Calculations on a substitutional iron impurity at the hafnium site in monoclinic hafnium(IV) oxide (charge -2, spin 2, about C1 symmetry, nucleus: Fe with 6 O at 2.09 to 2.32 Å, part of the defect and with the most spin) with PBEsol on HSE06 geometries yield a net spin on the atom (in its Voronoi cell) of 3.611 electrons.
With DD-PBE0 on HSE06 geometries, we obtain for a defect pair of a zinc substitutional and fluorine at an interstitial site in elemental silicon-I (charge 0, spin 1/2, about Cs symmetry, nucleus: Si with 4 Si at 2.35 to 2.36 Å, 3.68 Å from the atom with the most spin) a net spin on the atom (in its Voronoi cell) of 0.042 electrons.
Calculations on a germanium vacancy in zincblende Si0.5Ge0.5 (an ordered alloy, charge -1, spin 1/2, about Cs symmetry, nucleus: Si with 4 Ge at 2.40 to 2.43 Å, 4.14 Å from the atom with the most spin) with PBEsol on HSE06 geometries (remark: a lower, rearranged state exists; the state is in doubt; the ground state is unsure) yield a net spin on the atom (in its Voronoi cell) of 0.033 electrons.
Calculations on a defect pair of a substitutional nitrogen impurity at the carbon site and oxygen at an interstitial site in 4H-carborundum (space group P63mc) (4H polytype, charge 0, spin 1/2, on the quasi-cubic site of C, about Cs symmetry, nucleus: Si with 1 O at 1.62 Å, 2 C at 1.85 Å and 1 N at 1.95 Å, with the most spin) with HSE06 (remark: this charge is never the stable one) yield a net spin on the atom (in its Voronoi cell) of 0.282 electrons, a net s spin on the atom (in its PAW sphere) of 0.031 electrons, a net p spin on the atom (in its PAW sphere) of 0.084 electrons and a net d spin on the atom (in its PAW sphere) of 0.023 electrons.
With r2SCAN on HSE06 geometries, we obtain for a defect pair of a substitutional boron impurity at the silicon site and a substitutional germanium impurity at the silicon site in low quartz (silicon(IV) oxide) (charge 0, spin 1/2, about C1 symmetry, nucleus: Si with 4 O at 1.61 Å, 4.26 Å from the atom with the most spin) a net spin on the atom (in its Voronoi cell) of 0.000 electrons.
Calculations on titanium at an interstitial site in β-trisilicon tetranitride (space group P63/m) (charge 0, spin 1, about Ci symmetry, nucleus: Ti with 6 N at 2.44 to 2.46 Å and 6 Si at 2.71 to 2.81 Å, part of the defect and with the most spin) with PBEsol on HSE06 geometries (remark: this charge is never the stable one) yield a net spin on the atom (in its Voronoi cell) of 1.505 electrons.
Calculations on a defect pair of a substitutional carbon impurity at the oxygen site and a substitutional nitrogen impurity at the oxygen site in β-gallium sesquioxide (space group C2/m) (charge 0, spin 1/2, on the O site with 3 Ga at a mean 1.87 Å and the O site with 3 Ga at a mean 1.87 Å, about Cs symmetry, nucleus: C with 1 N at 1.43 Å and 3 Ga at 2.01 to 2.06 Å, part of the defect and with the most spin) with r2SCAN on HSE06 geometries (remark: this charge is never the stable one) yield a net spin on the atom (in its Voronoi cell) of 0.492 electrons.
With PBEsol on HSE06 geometries, we obtain for a hafnium vacancy in hafnium(IV) silicate (space group I41/amd) (charge +1, spin 1/2, about C1 symmetry, nucleus: Hf with 8 O at 2.09 to 2.28 Å, 4.56 Å from the atom with the most spin) (remark: the state is in doubt) a net spin on the atom (in its Voronoi cell) of -0.001 electrons.
Calculations on a defect pair of a substitutional fluorine impurity at the oxygen site and an oxygen vacancy in ordered Hf0.5Zr0.5O2 (space group Pc) (polar orthorhombic phase, Hf and Zr in alternate (001) planes, charge 0, spin 1/2, on the O site with 2 Hf and 1 Zr at a mean 2.11 Å and the O site with 2 Hf and 2 Zr at a mean 2.19 Å, about C1 symmetry, nucleus: Zr with 6 O at 2.05 to 2.27 Å, 3.53 Å from the atom with the most spin) with PBEsol on HSE06 geometries yield a net spin on the atom (in its Voronoi cell) of 0.092 electrons.
Calculations on a defect pair of antisite oxygen on the nitrogen sublattice and hydrogen at an interstitial site in sinoite (disilicon dinitride oxide) (charge +1, spin 1/2, about C1 symmetry, nucleus: Si with 1 O at 1.62 Å and 3 N at 1.72 to 1.73 Å, 2.85 Å from the atom with the most spin) with DD-PBE0 on HSE06 geometries (remark: this charge is never the stable one) yield a net spin on the atom (in its Voronoi cell) of -0.001 electrons.
With DD-PBE0 on HSE06 geometries, we obtain for a lanthanum vacancy in A-type lanthanum sesquioxide (charge 0, spin 1/2, about C1 symmetry, nucleus: La with 7 O at 2.28 to 2.79 Å, 2.63 Å from the atom with the most spin) (remark: a lower, rearranged state exists; the state is in doubt) a net spin on the atom (in its Voronoi cell) of -0.005 electrons.